First-principles data

We ran HISS + one-dimensional multiphonon theory with HSE06 coupling on a nitrogen-site vacancy in β-Si3N4 (P63/m) (on N bonded to 3 Si at 1.73 Å on average, magnetization 0 μB per cell at charge +1 and 1 μB per cell at charge 0) (remark: from an extrapolated curve; other routes probably dominate; such values missed their lab check badly, and real capture can be far faster) and found that its direct multiphonon capture cross-section at 300 K (electron capture at charge +1) is 9.1e-23 cm².

When magnesium on the hafnium site in m-HfO2 (net magnetization 1 μB (q = -1), 0 μB (q = -2)) is calculated with r2SCAN + one-dimensional multiphonon theory with HSE06 coupling (remark: one charge is never the lowest (negative U); the host also self-traps holes; from an extrapolated curve; near or past the s-wave limit, so it only shows fast capture; such values missed their lab check badly, and real capture can be far faster), the direct multiphonon capture cross-section at 300 K (hole capture at charge -2) is 1.9e-12 cm².

We ran HSE06 + one-dimensional multiphonon theory on a pair made of chlorine on the carbon site and a carbon-site vacancy in 4H-SiC (both defects at cubic (k) sites of the C sublattice, net magnetic moment 0 μB at q = +3 and 1 μB at q = +2, not the lowest-energy form but a metastable one at q = +3) (remark: the repulsion is overstated; such values missed their lab check badly, and real capture can be far faster) and found that its direct multiphonon capture cross-section at 300 K (hole capture at charge +2) is 1.7e-20 cm², its direct multiphonon capture cross-section at 150 K (hole capture at charge +2) is 4.6e-22 cm², its direct multiphonon capture cross-section at 450 K (hole capture at charge +2) is 1e-19 cm², its direct multiphonon capture coefficient at 300 K (hole capture at charge +2) is 1.5e-13 cm³/s and its activation energy of the capture cross-section near 300 K (hole capture at charge +2) is 0.12 eV.

When Cu on Ga's site in wurtzite GaN (P63mc) (net spin 1 μB at charge -1 and 0 μB at charge -2) is calculated with r2SCAN + one-dimensional multiphonon theory with HSE06 coupling (remark: other routes probably dominate; such values missed their lab check badly, and real capture can be far faster), the direct multiphonon capture cross-section at 300 K (electron capture at charge -1) is 4.2e-20 cm².

When a pair made of tin on the gallium site and an oxygen-site vacancy in monoclinic InGaZnO4 (P2/m) (ordered-cation cell, O site, neighbours 2 Ga + 2 Zn, d_avg = 1.99 Å, M = 0 μB (q = +3), M = 1 μB (q = +2), metastable at q = +3) is calculated with HISS + one-dimensional multiphonon theory with HSE06 coupling (remark: one charge is never the lowest (negative U); the pair isn't bound at some charges; from an extrapolated curve; near or past the s-wave limit, so it only shows fast capture; such values missed their lab check badly, and real capture can be far faster), the direct multiphonon capture cross-section at 300 K (electron capture at charge +3) is 1.8e-13 cm².

We ran HSE06 + one-dimensional multiphonon theory on an interstitial copper atom in c-Si (net magnetization 0 μB (q = +1), 1 μB (q = 0)) (remark: depends on the cell's size; other routes probably dominate; such values missed their lab check badly, and real capture can be far faster) and found that its direct multiphonon capture cross-section at 300 K (electron capture at charge +1) is 4.1e-15 cm², its direct multiphonon capture cross-section at 150 K (electron capture at charge +1) is 5.2e-15 cm², its direct multiphonon capture cross-section at 450 K (electron capture at charge +1) is 4.1e-15 cm², its direct multiphonon capture coefficient at 300 K (electron capture at charge +1) is 8.4e-08 cm³/s and its activation energy of the capture cross-section near 300 K (electron capture at charge +1) is 0.00 eV.

We ran r2SCAN + one-dimensional multiphonon theory with HSE06 coupling on Ca on Al's site in wurtzite AlN (P63mc) (net spin 2 μB at charge +1 and 1 μB at charge 0) (remark: such values missed their lab check badly, and real capture can be far faster) and found that its direct multiphonon capture cross-section at 300 K (hole capture at charge 0) is 2.9e-16 cm².

We ran DD-r2SCAN + one-dimensional multiphonon theory with HSE06 coupling on S on Ge's site in diamond-cubic Ge (Fd-3m) (net spin 0 μB at charge +2 and 1 μB at charge +1) (remark: other routes probably dominate; such values missed their lab check badly, and real capture can be far faster) and found that its direct multiphonon capture cross-section at 300 K (hole capture at charge +1) is 3.2e-22 cm².